We ran r2SCAN meta-GGA on gallium diffusion via vacancies in HfN (hafnium(III) nitride) (space group Fm-3m) (on N's site, paired with a vacancy of N) (remark: not checked against measurements; activation energies built on it missed their lab check) and found that its E<sub>m</sub> (3D) is 3.43 eV and its highest transition-state energy among the impurity hops, referenced to the ground-state impurity–vacancy complex is 3.43 eV. When Sb<sub>i</sub> migration in TaB<sub>2</sub> (tantalum diboride) (space group P6/mmm) is calculated with r2SCAN meta-GGA (remark: not checked against measurements; the ideal crystal is unstable in this method), the barrier to migration parallel to the (001) plane is 1.96 eV, the upper limit on the migration energy for diffusion in all three dimensions is 4.81 eV and the solution energy at the highest saddle point, relative to bulk Sb is 16.37 eV.